{"formula": "Sr2Ir3AuSn4", "sg": "P-4m2", "xc": "r2SCAN", "number of electrons in occupied 5d states per Ir atom": 8.3, "iridium 5d band centre (filled states only, Fermi level at zero) [eV]": -2.35, "number of electrons in occupied 5d states per Au atom": 9.7, "gold 5d band centre (filled states only, Fermi level at zero) [eV]": -5.24, "number of electrons in occupied 5s states per Sn atom": 1.5, "tin 5s band centre (filled states only, Fermi level at zero) [eV]": -7.88}
{"formula": "ScCr2B4", "sg": "Immm", "xc": "r2SCAN", "net magnetization [Bohr magnetons per atom]": 0.00}